Calculated properties

LAK on r2SCAN geometries predicts that an H atom (neighbours In at 1.94 Å (which has 5 O), In at 2.21 Å (5 O); nearest O at 2.78 and 2.91 Å) at an O vacancy holding one H (charge +1; as H on metal; the missing O was bonded to 4 In; nearest metals In at 2.2 Å, In at 2.4 Å, In at 2.6 Å, In at 2.7 Å and Ga at 2.9 Å) in amorphous indium gallium oxide with an atomic In:Ga ratio of 3:1 (remark: such values missed their lab check, which had only other elements; a learned potential made the glass) has a ²H C_Q of 0.039 MHz and an electric field gradient asymmetry parameter of 0.32.
HSE06 on r2SCAN geometries predicts that an H atom (neighbours Ga at 1.56 Å (which has 3 O); nearest O at 2.75 and 2.75 Å) at an O vacancy holding two H (charge 0; as two H on metals; the missing O was bonded to 2 Ga and 1 Zn; nearest metals Ga at 2.0 Å, Zn at 2.0 Å, Ga at 2.3 Å, Ga at 3.2 Å and Ga at 3.2 Å) in amorphous Ga-Zn oxide (Ga:Zn = 2:1) (remark: such values missed their lab check, which had only other elements; a learned potential made the glass) has a ²H C_Q of 0.077 MHz and an electric field gradient asymmetry parameter of 0.03.